First-principles data

[harmonic transition-state theory on optB88-vdW//rev-vdW-DF2] SiH(CH3)2* → Si(CH3)2* + H* on Mo(110) (remark: the same calculation in rev-vdW-DF2 missed its lab check on barriers): log10(k_1/s⁻¹), forward step, T = 200 °C = 12.2, log10(k_1/s⁻¹), forward step, T = 300 °C = 12.4, log10(k_1/s⁻¹), forward step, T = 400 °C = 12.6, log10 of the reverse rate constant in s⁻¹ at 300 °C, per site at unit coverages = 10.9
[harmonic transition-state theory on RPBE//rev-vdW-DF2] reaction RuO(MeCp)* → Ru(MeCp)* + O* on Ru(0001): log10(k_1/s⁻¹), forward step, T = 200 °C = 10.9, log10(k_1/s⁻¹), forward step, T = 300 °C = 11.3, log10(k_1/s⁻¹), forward step, T = 400 °C = 11.5, log10 of the reverse rate constant in s⁻¹ at 300 °C, per site at unit coverages = 5.5
[harmonic transition-state theory on rev-vdW-DF2] the reaction RhCl(PF3)2* + Si* → Rh(PF3)2* + SiCl* on Rh(211) (remark: this method missed its lab check on barriers; a bond is so stretched that an adsorbate may be little more than its pieces; the barrier may be far too high, as the path may not begin at the reactant's lowest pose; only an estimate, as no saddle converged; further bonds break past the saddle): log₁₀(k_1/s⁻¹), forward step, per site with θ = 1 for each adsorbed reactant, T = 200 °C = -0.3, log₁₀(k_1/s⁻¹), forward step, per site with θ = 1 for each adsorbed reactant, T = 300 °C = 2.0, log₁₀(k_1/s⁻¹), forward step, per site with θ = 1 for each adsorbed reactant, T = 400 °C = 3.5
[harmonic transition-state theory on RPBE//rev-vdW-DF2] the reaction H2O* → OH* + H* on Ir(111) precovered with 13.6 F per nm², 1.03 nm² cell: log10(k_1/s⁻¹), forward step, T = 200 °C = -6.0, log10(k_1/s⁻¹), forward step, T = 300 °C = -2.7, log10(k_1/s⁻¹), forward step, T = 400 °C = -0.3, log10 of the reverse rate constant in s⁻¹ at 300 °C, per site at unit coverages = 9.3
[harmonic transition-state theory on r2SCAN+rVV10//rev-vdW-DF2] surface reaction Mo(NH)F2(ads) → MoF2(ads) + NH(ads) on Mo/N-terminated β-Mo2N(001) (remark: the same calculation in rev-vdW-DF2 missed its lab check on barriers): log10(k_1/s⁻¹), forward step, T = 200 °C = 0.1, log10(k_1/s⁻¹), forward step, T = 300 °C = 2.5, log10(k_1/s⁻¹), forward step, T = 400 °C = 4.1, log10 of the reverse rate constant in s⁻¹ at 300 °C, per site at unit coverages = 4.9
[harmonic transition-state theory on optB88-vdW//rev-vdW-DF2] bond scission of adsorbed Nb(CH2)(CH3) that gives Nb(CH3)* and CH2* on the Si-terminated (10-12) surface of NbSi2 (remark: the same calculation in rev-vdW-DF2 missed its lab check on barriers): log10(k_1/s⁻¹), forward step, T = 200 °C = 5.1, log10(k_1/s⁻¹), forward step, T = 300 °C = 6.5, log10(k_1/s⁻¹), forward step, T = 400 °C = 7.4, log10 of the reverse rate constant in s⁻¹ at 300 °C, per site at unit coverages = 5.8
[harmonic transition-state theory on RPBE//rev-vdW-DF2] dissociation of adsorbed cyclo[CH(SiCl)CHCHCHCH] into adsorbed Cp and SiCl on Si-terminated RhSi(011) (MnP structure, axes b < a < c): log10(k_1/s⁻¹), forward step, T = 200 °C = 8.0, log10(k_1/s⁻¹), forward step, T = 300 °C = 8.9, log10(k_1/s⁻¹), forward step, T = 400 °C = 9.6, log10 of the reverse rate constant in s⁻¹ at 300 °C, per site at unit coverages = 6.8
[harmonic transition-state theory on RPBE//rev-vdW-DF2] the reaction Cu(acac)2* → Cu(acac)* + acac* on Al-terminated θ-CuAl2(001) precovered with 1.6 CH3CH(CH2)CH3 per nm², 1.83 nm² cell, acac: acetylacetonate (remark: a bond is so stretched that an adsorbate may be little more than its pieces; the layer rearranges into a lower form than its reference; a pose with a barely broken bond is lower; an adsorbed state may be short-lived; it may split as it lands; the surface itself rearranges; counts from the reactant's rearranged layer; no saddle, as the path falls straight to the products; may be too fast, as any rise to the separated fragments isn't counted): log10(k_1/s⁻¹), forward step, T = 200 °C = 11.1, log10(k_1/s⁻¹), forward step, T = 300 °C = 11.4, log10(k_1/s⁻¹), forward step, T = 400 °C = 11.6
[harmonic transition-state theory on optB88-vdW//rev-vdW-DF2] ZnI_ads + H_ads → Zn_ads + HI_ads on the (111) surface of copper (remark: the same calculation in rev-vdW-DF2 missed its lab check on barriers; a lower minimum lies just before the saddle; only an estimate, as no saddle converged): log₁₀(k_1/s⁻¹), forward step, per site with θ = 1 for each adsorbed reactant, T = 200 °C = -0.7, log₁₀(k_1/s⁻¹), forward step, per site with θ = 1 for each adsorbed reactant, T = 300 °C = 1.9, log₁₀(k_1/s⁻¹), forward step, per site with θ = 1 for each adsorbed reactant, T = 400 °C = 3.8
[harmonic transition-state theory on RPBE//rev-vdW-DF2] the reaction SiCl2N(CH3)2* → SiClN(CH3)2* + Cl* on Si-terminated tetragonal WSi2(112): log10(k_1/s⁻¹), forward step, T = 200 °C = 10.8, log10(k_1/s⁻¹), forward step, T = 300 °C = 11.2, log10(k_1/s⁻¹), forward step, T = 400 °C = 11.4, log10 of the reverse rate constant in s⁻¹ at 300 °C, per site at unit coverages = 8.1
[harmonic transition-state theory on RPBE//rev-vdW-DF2] elementary step Ti(NH2)Cl3* + H* → Ti(NH2)Cl2* + HCl* on N/Ti-terminated TiN(100) (remark: freeing the products takes more than this barrier; only an estimate, as no saddle converged; a reactant or product has no intact minimum): log₁₀(k_1/s⁻¹), forward step, per site with θ = 1 for each adsorbed reactant, T = 200 °C = -7.3, log₁₀(k_1/s⁻¹), forward step, per site with θ = 1 for each adsorbed reactant, T = 300 °C = -3.6, log₁₀(k_1/s⁻¹), forward step, per site with θ = 1 for each adsorbed reactant, T = 400 °C = -0.9
[harmonic transition-state theory on rev-vdW-DF2] elementary step IrH(CO)3* → Ir(CO)3* + H* at the Al/Ir-terminated (110) surface of IrAl (remark: this method missed its lab check on barriers): log10(k_1/s⁻¹), forward step, T = 200 °C = 12.7, log10(k_1/s⁻¹), forward step, T = 300 °C = 12.8, log10(k_1/s⁻¹), forward step, T = 400 °C = 12.9, log10 of the reverse rate constant in s⁻¹ at 300 °C, per site at unit coverages = 7.6